First-principles data

Q: What does GGA-PBEsol give for the point defect Va_O^0 (site 1 of 3) in CaRuPb2O6 (P2_1/c) (40-atom supercell)?
A: The density of states N(E) averaged over approximately E_F ± 0.4 eV is 0.397 states/eV per atom, the spin polarization ratio near the Fermi energy is 6.87 %, the total spin moment per cell is 7.594 μ_B and the highest spin magnetic moment among all atomic sites is 1.109 μ_B.

Task: estimate the BLYP result for the (100) facet of Mg3Rh2Zn4 (C2/m) (film thickness 4.2 Å).
Answer: vacuum work function 3.1 eV

Q: What does r²SCAN give for the point defect Va_S^0 (next to 4 Hg) in Hg3Zn3S2Se4 (P3m1) (48-atom supercell)?
A: The calculated largest energy gap near the Fermi level is 0.632 eV and the calculated HOMO-LUMO energy gap ΔE_HL is 0.632 eV.

Q: What does HSE give for the point defect Ru_Ta in Ba2BiTaO6 (R-3) (on 1 of 4 sublattice sites) (remark: doubtful: it includes the strain energy of another functional's geometry)?
A: The energy of substitution is 7.3 eV.

Q: What does MS1 give for Fe2SN3 (Pm) (remark: doubtful: it includes the strain energy of another functional's geometry)?
A: The energy of mixing ΔE_mix (reference states: FeN2 and FeS2, both in space group Pnnm) is 168.0 meV atom⁻¹.

Task: estimate the PET-OMAD-S+D3(BJ) (machine-learned potential) result for Rb4K4Ag4AsP3 (Cm).
Answer: atomic volume 27 Å^3/atom

Q: What does GGA-PBEsol give for the (110) facet of GaAlNAs (Pmn2_1) (film thickness 12.6 Å)?
A: The mean nearest-neighbour distance is 2.021 Å, the film thickness t from the outermost nuclear positions is 14.25 Å and the shortest interatomic distance is 1.821 Å.

Q: What does optB86b-vdW give for Ba2LaCo2TaO8 (P4/mmm)?
A: The density of states N(E) averaged over approximately E_F ± 0.4 eV is 0.450 states/eV per atom, the spin polarization ratio near the Fermi energy is -71.94 % and the highest spin magnetic moment among all atomic sites is 2.050 μ_B.

Task: estimate the r²SCAN result for an isolated sheet of CoSBr (C2/m) (2 layers thick).
Answer: VBM depth below vacuum 5.9 eV

Q: What does GGA-PBEsol give for ZrTa2MoSiGe (C2)?
A: The atomic volume is 16 Å^3/atom.

Q: What does LDA give for Y3AlO6 (R-3)?
A: The calculated largest energy gap near the Fermi level is 4.569 eV and the calculated HOMO-LUMO energy gap ΔE_HL is 4.569 eV.

Q: What does MGGAC give for the point defect Co_Al in hexagonal close-packed Al (on 1 of 36 sublattice sites) (remark: doubtful)?
A: The density of states N(E) averaged over approximately E_F ± 0.4 eV is 0.361 states/eV per atom.

Task: estimate the r²SCAN result for the point defect Va_Ge^0 (site 1 of 2) in Si4Ge3Sn (Pmm2) (relative to the pure elements, supercell of 32 atoms).
Answer: E_form 2.1 eV

Q: What does HSE give for the point defect Y_Ba in BaCu (R-3m) (on 1 of 14 sublattice sites) (remark: doubtful: the cell isn't fully relaxed)?
A: The energy of substitution is 0.4 eV.

Task: estimate the mBEEF result for TlNiGaF6 (P312).
Answer: highest spin magnetic moment among all atomic sites 1.762 μ_B

Task: estimate the HSE result for a neutral Nb vacancy in Ta2NbWS8 (P3m1) (48-atom cell).
Answer: density of states N(E) averaged over approximately E_F ± 0.4 eV 0.378 states/eV per atom

Q: What does r²SCAN give for the (001) surface of CaZnP (C2/m) (12.5 Å film)?
A: The VBM depth below vacuum is 3.0 eV.

Task: estimate the HSE result for the (100) facet of V5Mo2 (C2/m) (film thickness 13.4 Å).
Answer: density of states N(E) averaged over approximately E_F ± 0.2 eV 0.725 states/eV per atom

Task: estimate the HSE result for the (100) facet of KMnTe2 (I-4m2) (film thickness 8.5 Å).
Answer: net magnetic moment μ 1.0 Bohr magnetons per atom

Q: What does LDA give for WGeSi (Fmm2)?
A: The density of states N(E) averaged over approximately E_F ± 0.4 eV is 0.204 states/eV per atom.

Task: estimate the PET-OMat-S (machine-learned potential) result for the point defect Sn_In (4-fold site) in Ba2Mg4In3Ga (C222) (on 1 of 9 sublattice sites).
Answer: energy of substitution -0.4 eV

Q: What does HSE give for the point defect Ga_In in Ba2In2O5 (C2/m) (on 1 of 8 sublattice sites)?
A: The energy of substitution is -0.9 eV.

Task: estimate the r2SCAN+SOC result for TiNb2Si3Ge3 (C2).
Answer: density of states N(E) averaged over approximately E_F ± 0.4 eV 0.283 states/eV per atom and energy of mixing ΔE_mix (reference states: TiNb2Ge6 and TiNb2Si6, both in space group C222) 23.76 meV atom⁻¹

Q: What does HSE give for the (100) surface of Na2Fe2OSe2 (I4/mmm) (6.0 Å film)?
A: The calculated energy gap is 0.0 eV.